DFT results

1. TiB2 (space group P6/mmm), vacancy-mediated La diffusion, on the Ti sublattice, in a pair with one Ti vacancy: optB86b-vdW on r²SCAN geometries (remark: not checked against measurements; activation energies built on it missed their lab check) migration barrier (within the (001) plane) 5.71 eV, upper bound on the migration barrier (in all three dimensions) 8.15 eV, top of the highest hop in which the guest moves (above the lowest guest-vacancy pair) 2.27 eV
2. IrAl (space group Pm-3m), Sn migration by the vacancy mechanism, starting from Sn on Ir's site and a vacancy of Ir, whose lowest pair has Sn moved to Al's site: RPBE on r²SCAN geometries (remark: not checked against measurements; a lower resting form in this method isn't counted; activation energies built on it missed their lab check) migration barrier (in all three dimensions) 3.65 eV, top of the highest hop in which the guest moves (above the lowest guest-vacancy pair) 3.65 eV
3. Pd2Si (space group P-62m), vacancy-mediated Li diffusion, on the Pd sublattice, in a pair with one Pd vacancy: optB86b-vdW on r²SCAN geometries (remark: not checked against measurements; the whole cell distorts, so it may depend on the cell's size; activation energies built on it missed their lab check) migration barrier (within the (001) plane) 1.31 eV, upper bound on the migration barrier (in all three dimensions) 1.41 eV, top of the highest hop in which the guest moves (above the lowest guest-vacancy pair) 0.81 eV
4. MoSi2 (space group I4/mmm), Co migration by the interstitial mechanism: optB86b-vdW on r²SCAN geometries (remark: not checked against measurements) migration barrier (within the (001) plane) 3.29 eV, upper bound on the migration barrier (in all three dimensions) 3.48 eV
5. Zr (space group P63/mmc), vacancy-mediated Fe diffusion, on the Zr sublattice, in a pair with one Zr vacancy: optB86b-vdW on r²SCAN geometries (remark: not checked against measurements) migration barrier (within the (001) plane) 0.69 eV, upper bound on the migration barrier (in all three dimensions) 0.69 eV, top of the highest hop in which the guest moves (above the lowest guest-vacancy pair) 0.71 eV, solute-vacancy binding energy (positive if they attract) 0.06 eV
6. IrSi (space group Pnma), vacancy-mediated Pd diffusion, Ir-substitutional, in a pair with V_Ir, axes chosen so that c > a > b: RPBE on r²SCAN geometries (remark: not checked against measurements; an upper bound; activation energies built on it missed their lab check) migration barrier (along [010]) 2.77 eV, upper bound on the migration barrier (within the (100) plane) 2.96 eV, upper bound on the migration barrier (in all three dimensions) 2.96 eV, top of the highest hop in which the guest moves (above the lowest guest-vacancy pair) 2.75 eV
7. Cu (space group Fm-3m), vacancy-mediated K diffusion, on the Cu sublattice, in a pair with one Cu vacancy: PBEsol on r²SCAN geometries (remark: not checked against measurements) migration barrier (in all three dimensions) 1.23 eV, top of the highest hop in which the guest moves (above the lowest guest-vacancy pair) 1.23 eV, solute-vacancy binding energy (positive if they attract) 1.12 eV
8. rhombohedral perovskite LaAlO3, vacancy-mediated F diffusion on the O sublattice, path: the lowest for long-range travel, charge +1: PBEsol (remark: the pair may not be bound; an unconfirmed saddle; not checked against measurements) migration barrier 2.83 eV
9. V2N (space group P-31m), diffusion of interstitial Mo: PBEsol on r²SCAN geometries (remark: not checked against measurements) migration barrier (within the (001) plane) 1.18 eV, migration barrier (in all three dimensions) 1.43 eV, solution energy at the highest saddle (against bulk Mo) 7.56 eV
10. diffusion of the interstitial O along the coincidence interface of RuAl(110) with Si-terminated 3C-SiC(111), matched at 13:20 surface cells, rotated by 16.1°, SiC strained by 0.8% and -1.3%: PBEsol (remark: the same calculation in r2SCAN missed its lab check; an idealized interface) migration barrier (along [001]) 2.40 eV, migration barrier (along [1-10]) 2.40 eV, migration barrier in the easiest direction minus the bulk's 1.02 eV, migration barrier in the easiest direction minus the bulk's, plus the segregation energy -1.40 eV
11. ScAl (space group Pm-3m), vacancy-mediated Mo diffusion, on the Al sublattice, in a pair with one Al vacancy: PBEsol on r²SCAN geometries (remark: not checked against measurements; the whole cell distorts, so it may depend on the cell's size; an upper bound; activation energies built on it missed their lab check) migration barrier (in all three dimensions) 2.76 eV, top of the highest hop in which the guest moves (above the lowest guest-vacancy pair) 2.58 eV
12. monoclinic ZrO2, diffusion of interstitial Fe, path: the lowest for long-range travel along one line, charge +3: HSE06 (remark: a change of spin could lower the barrier; not checked against measurements) migration barrier 3.06 eV
13. Ta5N6 (space group P63/mcm), diffusion of interstitial Cd: optB86b-vdW on r²SCAN geometries (remark: not checked against measurements; may be a little too low, as the path may rely on the cell's periodic images) migration barrier (within the (001) plane) 4.40 eV, upper bound on the migration barrier (in all three dimensions) 8.52 eV, solution energy at the highest saddle (against bulk Cd) 8.68 eV
14. TiSi (space group Pnma), Fe migration by the interstitial mechanism, axes b < c < a: r2SCAN (remark: not checked against measurements) migration barrier (along [010]) 1.65 eV, migration barrier (in all three dimensions) 2.08 eV, solution energy at the highest saddle (against bulk Fe) 4.24 eV
15. CoSi2 (space group Fm-3m), Fe migration by the interstitial mechanism: optB86b-vdW on r²SCAN geometries (remark: not checked against measurements) migration barrier (in all three dimensions) 2.91 eV, solution energy at the highest saddle (against bulk Fe) 2.21 eV
16. wurtzite BeO (space group P63mc), Zn migration by the interstitial mechanism, path: the lowest for long-range travel within one plane, charge 0: r2SCAN (remark: not checked against measurements) migration barrier 1.34 eV